Computed values

H_i in a-Sn-Zn-O (Sn:Zn = 2:1) was studied in HSE06 (relaxed in HSE06) (remark: a learned potential made the glass; not checked against measurements; some of its traps are shallow in r2SCAN, and may ionise in a larger cell), where its inter-site SD of the energy change on going from the hydride to a hydroxyl beside two trapped electrons at net charge -1 equals 0.59 eV.
Within DD-PBE0, H_i in a-In-Sc-O (In:Sc = 5:1) (remark: a learned potential made the glass; not checked against measurements; some of its traps are shallow in r2SCAN, and may ionise in a larger cell) is found to have an inter-site SD of the energy change on going from the hydride to a hydroxyl beside two trapped electrons at net charge -1 of 0.48 eV.